Calculated properties

Compound	System	Functional	Remark	0 K thermochemical threshold energy [eV]
the gas-phase ion-pair formation e⁻ + AlCl3(py) → AlCl2(py)⁺ + Cl⁻ + e⁻	py: pyridine	r2SCAN-D4//ωB97X-D3(BJ)	not checked against measurements	7.28
H⁺ fragment ion production via e⁻ + SnH(NH₂)₂ → Sn(NH₂)₂ + H⁺ + 2e⁻ in the gas phase	-	CCSD(T)//ωB97X-D3(BJ)	not checked against measurements	14.61
reaction MoOS₂(g) + e⁻ → MoOS⁺(g) + S(g) + 2e⁻	-	PBE0-D3(BJ)//ωB97X-D3(BJ)	not checked against measurements	12.50
dissociative attachment (e + IrI → Ir + I⁻, gas phase)	-	CCSD(T)//ωB97X-D3(BJ)	not checked against measurements	-0.38
the gas-phase dissociative electron attachment e⁻ + HfF2(NMe2) → HfF(NMe2)⁻ + F	-	CCSD(T)//ωB97X-D3(BJ)	not checked against measurements	6.32
the gas-phase dissociative ionization e⁻ + SbH2(NH2) → SbH(NH2) + H⁺ + 2 e⁻	-	PBE0-D3(BJ)//ωB97X-D3(BJ)	not checked against measurements	16.23
the gas-phase dissociative ionization e⁻ + Zr(OEt)4 → Zr(OEt)3⁺ + OEt + 2 e⁻	-	B2GP-PLYP-D3(BJ)//ωB97X-D3(BJ)	not checked against measurements; a structure keeps a stray imaginary mode	10.60
allyl cation formation by electron impact in the gas phase (e + Co(C3H5) → C3H5⁺ + Co + 2e)	-	PBE0-D3(BJ)//ωB97X-D3(BJ)	not checked against measurements	9.92
gas-phase dissociative ionization e⁻ + HfCl(NMe2) → HfCl + NMe2⁺ + 2 e⁻	-	PBE0-D3(BJ)//ωB97X-D3(BJ)	not checked against measurements; the spin-orbit correction may lower a closed shell slightly too much; a ground state's spin is unsure; the ion is taken intact, though it has a lower isomer	12.69
electron-impact ion-pair formation from gas-phase ZnHCl giving ZnH⁺ and Cl⁻	-	r2SCAN-D4//ωB97X-D3(BJ)	not checked against measurements	9.14
reaction CF₃CHFCF₃(g) + e⁻ → CF₃CHF⁻(g) + CF₃(g)	parent molecule: 1,1,1,2,3,3,3-heptafluoropropane	ωB97M-V//ωB97X-D3(BJ)	not checked against measurements	2.49
the gas-phase dissociative electron attachment e⁻ + Nb(NtBu)Br3 → Nb(NtBu)Br2 + Br⁻	-	PBE0-D3(BJ)//ωB97X-D3(BJ)	not checked against measurements	0.67